Task: estimate the DSH result for C16H4Cl4N4 (space group P-1) (under 6 GPa pressure).
Answer: calculated bandgap energy 2.6 eV

Q: What does DFT (PBEsol) give for PbBF5 (space group Pmn21) (in the BaBF5 lattice)?
A: The calculated bandgap energy is 5.3 eV.